Calculated properties

Formula & Space group & Theory & Remark & Elastic constant C44 [GPa] & Elastic constant C55 [GPa] & Elastic constant C66 [GPa] \\
\hline
Mg2AgAl & Cmcm, No. 63 & DFT-r2SCAN & elastically unstable & -11.2 & 28.4 & 41.0 \\